InGaZnO$_{4}$ (amorphous, quench rate = 3 K/ps), random atom, defect-free
functional: r²SCAN ΔSCF
remark: not checked against measurements; a learned potential made the glass
O 1s core-level shift (CLS) averaged over the 4 sites with 1 In, 1 Ga and 2 Zn as bonded neighbours, referenced to the mean O binding energy in the defect-free film: 0.30 eV
site-averaged Zn 2p CLS (14 sites, site BE minus mean Zn BE in the defect-free film): 0.02 eV
Zn 2p core-level binding energy shift relative to the Zn average in the defect-free film (minimum over 14 sites): -0.59 eV
Zn 2p BE shift vs. the defect-free film's Zn mean (highest of 14 sites): 0.38 eV
1-standard-deviation spread of the Zn 2p XPS chemical shift over 14 sites: 0.31 eV
ΔE$_{B}$(Zn 2p) relative to the Zn average in the defect-free film (mean of the 10 sites coordinated to 4 O): 0.09 eV